Simulation summary

crystal & space group & case & functional & remark & ¹¹B quadrupolar coupling constant C$_{Q}$ [MHz] \\
\hline
BN & F$\bar{4}$3m & Zn-for-B substitution, charge 0, spin 1/2, about C3v symmetry, nucleus: B with 4 N at 1.50 to 1.58 Å, 3.19 Å from the atom with the most spin, mean of 6 alike & r2SCAN on HSE06 geometries & the sign means little, as η is near 1 & -0.48 \\